DFT results

## Ir (Fm-3m), C on an interstitial site at the 90° (edge) 1/2⟨110⟩ dislocation, b = 1/2⟨110⟩, line direction ⟨112⟩, slip plane (111), defect spacing of 9.4 Å along the line
DFT-PBEsol results
C nearest-neighbour distance at the dislocation core: 1.98 Å
Löwdin atomic charge of C at the dislocation core: -0.66 e
distance r from the core center, most stable site: 3.6 Å
excess Voronoi volume of its most stable site in the clean dislocation core: 6.4 %

## a-HfO2 with 6.7 OH/nm², etch step *Hf + *OH + HF(g) + H2O(g) → *Hf-F + H2O(g) + H2O(g) (HF turning OH into H2O, with H2O as the proton's relay), 1.19 nm² surface cell
r2SCAN+rVV10 results
remark: not checked against measurements; one patch of a glass that a learned potential made; the barrier may be largely the molecule's release from another site
activation energy Ea, referenced to the adsorbed state: 0.37 eV
transition-state energy vs. reactants at infinite separation: -1.38 eV
reverse activation barrier relative to the adsorbed products: 0.47 eV

## H-passivated Ge(100)-2×1 surface with H–Ge–Ge–H dimers, ordered monolayer of the alkene C13H26 (Ge-H* + R-CH=CH2 → Ge-CH2CH2R*, R = undecyl), 3.13 molecules per square nanometre, with 1 in the computational cell
rev-vdW-DF2 results
remark: this kind of calculation missed its lab check; such changes were mostly too negative
change in work function after coating, taken as the vacuum-level step with band bending neglected: -0.59 eV

## clean (110) surface of molybdenum, reaction MoCl5 → MoCl4* + Cl* at a full inhibitor layer of hexafluoroacetylacetone (enol) (bound by Hhfac → C5HO2F6* + ½ H2; 2.6 per nm²), 1.54 nm² supercell
optB88-vdW//r2SCAN+rVV10 results
remark: not checked against measurements; its electronic state is in doubt
energy of the adsorbed products relative to the separated reactants: -0.74 eV